Simulation summary

| Formula | Case | Functional | Remark | Shortest bond from adsorbate H to surface Ni [Å] |
|---|---|---|---|---|
| atomic H adsorbed on Al/Ni-terminated NiAl(110) precovered with 2.4 dmap per nm² | 1.64 nm² cell, dmap: 1-dimethylamino-2-propoxide | rev-vdW-DF2 | the layer rearranges into a lower form than its reference | 1.65 |